Simulation summary

Task: estimate the r²SCAN result for La5Zr3N8 (R-3m).
Answer: modulus of rigidity (G) 100 GPa and Young's modulus E 252 GPa

Task: estimate the r2SCAN+rVV10 result for CuBa2O2Cl (R-3m).
Answer: modulus of rigidity (G) 15 GPa and Young's modulus E 42 GPa

Task: estimate the r2SCAN+rVV10 result for In15AgSe16S8 (P1).
Answer: modulus of rigidity (G) 9 GPa and Young's modulus E 23 GPa

Q: What does r2SCAN+U give for Co2Rb6O7 (P21/c)?
A: The modulus of rigidity (G) is 17 GPa and the Young's modulus E is 44 GPa.